Cl solute at the Σ7(0001) twist GB in hcp Ru, number of solute atoms per unit GB area = 0.75 nm⁻² by PBEsol (remark: the same calculation in r2SCAN missed its lab check) => segregation energy at the most stable site, relative to the most stable site in bulk Ru (negative = bound) -1.25 eV